| Crystal | Symmetry | System | Functional | Remark | ΔEf [eV atom⁻¹] |
|---|---|---|---|---|---|
| ZnSb2 | P2_1/c | - | PET-OMat-S (machine-learned potential) | - | 0.0 |
| ZrSn2S5Se | Cm | nanosheet, 1L | r2SCAN+D3(BJ) | - | -0.9 |
| InSb3S6 | P21/m | - | PET-OMAD-S+D3(BJ) (machine-learned potential) | - | -0.4 |
| Hf3Rh2NiGa3 | P-62m | - | HSE | doubtful: it includes the strain energy of another functional's geometry | -0.9 |
| Ni6In2SnSb | P-6m2 | - | PET-OMat-S (machine-learned potential) | - | -0.1 |
| NaCaNi4In4 | P-1 | - | PET-OMat-S (machine-learned potential) | - | -0.1 |
| ullmannite-type IrSbSe | - | - | r²SCAN | - | -0.6 |
| ZrNbSe4 | P2/m | - | DFT-LDA | doubtful: it includes the strain energy of another functional's geometry | -1.1 |